Simulation summary

[r²SCAN] InGa4P2As3 (space group I-4m2), (100) surface, 6.0 Å film: ionization potential = 5.2 eV
[r²SCAN] BiCuSr (space group P63/mmc, no. 194), (11-20)-oriented surface, 4.6 Å film: ionization potential = 3.9 eV
[r²SCAN+D4] Cd2ORb2Se2 (space group C2/m, no. 12), (010)-oriented surface, 10.6 Å film: ionization potential = 4.8 eV
[rev-vdW-DF2] AuBa2IO2 (space group R-3m, no. 166), (11-20)-oriented surface, 6.5 Å film: ionization potential = 4.0 eV
[MS-B86bl] HNbPo2 (space group R3m, no. 160), 2D slab, 3 layers: ionization potential = 4.1 eV
[optPBE-vdW] RbSb2Se4 (space group P-1, no. 2), (110)-oriented surface, 10.6 Å film: ionization potential = 4.7 eV
[r²SCAN] SiP2 (silicon diphosphide), 2D slab: ionization potential = 6.0 eV
[r²SCAN+D3(BJ)] SbSe2 (space group C2/m), sheet, 2 layers: ionization potential = 5.0 eV
[r²SCAN] KRbSe5 (space group Cm, no. 8), (010)-oriented surface, 21.0 Å film: ionization potential = 4.5 eV
[GGA-PBEsol] S4SnZr (space group P21, no. 4), (100)-oriented surface, 6.2 Å film: ionization potential = 6.6 eV
[LDA] BiIn3S6 (space group P21/m, no. 11), (010)-oriented surface, 3.9 Å film: ionization potential = 6.2 eV
[LDA] Nb2W2O11 (space group R-3m), sheet, 2 layers: ionization potential = 9.2 eV
[HSE06] HfLa2MgO6 (space group R-3, no. 148), (11-20)-oriented surface, 11.4 Å film: ionization potential = 6.7 eV
[GGA-PBEsol] ordered Cd0.6Zn0.4Se0.2Te0.8 (space group R3m, no. 160), (11-20)-oriented surface, 6.6 Å film: ionization potential = 5.3 eV
[GAM] Cd2Te3Zn (space group C2, no. 5), (100)-oriented surface, 13.5 Å film: ionization potential = 5.2 eV
[rev-vdW-DF2] I2NbSe2 (space group C2/m, no. 12), 2D slab, 1 layer: ionization potential = 5.4 eV
[r²SCAN] orthorhombic perovskite CoF3Na, (100)-oriented surface, 8.4 Å film (remark: not the ground state): ionization potential = 5.4 eV
[HSE06] BeCN2 (space group I-4m2, no. 119), (100)-oriented surface, 14.8 Å film: ionization potential = 6.9 eV
[r²SCAN+D3(BJ)] In2Ga2S3Se (space group Cm), sheet, 2 layers (remark: doubtful): ionization potential = 6.2 eV
[HSE06+D3(BJ)] GeSbTe (space group Pnna, no. 52), 2D slab, 2 layers: ionization potential = 5.4 eV
[r²SCAN] YWN3 (space group C2/c), (001) surface, 11.6 Å film: ionization potential = 5.8 eV
[HSE06] GeO6V2 (space group C2/m, no. 12), (100)-oriented surface, 13.8 Å film: ionization potential = 7.7 eV
[r²SCAN+SOC] AsCuSe (space group Pnma, no. 62), (100)-oriented surface, 11.6 Å film: ionization potential = 4.4 eV
[HSE06] AsAuO3 (space group C2/m, no. 12), (100)-oriented surface, 4.8 Å film: ionization potential = 7.1 eV
[r²SCAN+D3(BJ)] AlInS3 (space group C2/m, no. 12), 2D slab, 1 layer: ionization potential = 7.2 eV
[HSE06] CaMgP2Se6, neutral Mg-on-P antisite in a sheet, 30-atom cell (remark: doubtful): ionization potential = 6.2 eV
[HISS] I6MnSbTl (space group P312, no. 149), (11-20)-oriented surface, 15.0 Å film: ionization potential = 6.9 eV
[GGA-PBEsol] BaScAuTe3 (space group P21/m), (110) surface, 11.5 Å film: ionization potential = 4.2 eV
[r²SCAN] cobaltite (cobalt arsenide sulfide), (010)-oriented surface, 16.5 Å film: ionization potential = 5.1 eV
[GGA-PBEsol] BiCsSr (space group P4/nmm, no. 129), (100)-oriented surface, 11.4 Å film: ionization potential = 2.9 eV
[HSE03] rutile vanadium(IV) oxide, (101)-oriented surface, 9.5 Å film: ionization potential = 5.7 eV
[mBEEF] Pb2O3 (space group Pnma), (001) surface, 8.8 Å film: ionization potential = 5.4 eV